DFT results

| Formula | Symmetry | Case | Theory | Barrier height min(Φe, Φh) from CdTe at the HSE06 level [eV] | HSE06 valence band offset (hole barrier) from CdTe at the most stable surface [eV] | Conduction-band discontinuity with respect to CdTe (HSE06 hybrid functional, lowest-energy surface) [eV] |
|---|---|---|---|---|---|---|
| Al₃CuP₂Se₂ | #115 | (001)-oriented surface | band alignment (HSE06, as a correction to r2SCAN+rVV10) | -0.33 | -0.33 | 0.64 |
| TcLi₂I₆ | #148 | (0001)-oriented surface | band alignment (HSE06, as a correction to r2SCAN+rVV10) | -0.67 | 0.89 | -0.67 |